With PBEsol, we obtain for monoclinic HgZn₂PbSe₂Te₂ [Cm, monoclinic] an average of the 3 shortest interatomic distances from the Hg site of 2.583 Å.